First-principles data

orthorhombic intermetallic Zr2Ni2Sn in Cmmm; MACE-MPA-0 (machine-learned potential); lowest optical phonon at the zone centre (negative if imaginary) 65.44 cm⁻¹
monoclinic FePTe in P2_1/c, on the lattice of FeAsTe; PBE0; lowest optical phonon at the zone centre (negative if imaginary) 114.0 cm⁻¹
cubic intermetallic TiMnRhPb in F-43m; DFT (LDA); lowest optical phonon at the zone centre (negative if imaginary) 182.5 cm⁻¹
tetragonal intermetallic CoPt5 in P4/mmm; DFT (r2SCAN); lowest optical phonon at the zone centre (negative if imaginary) 53.18 cm⁻¹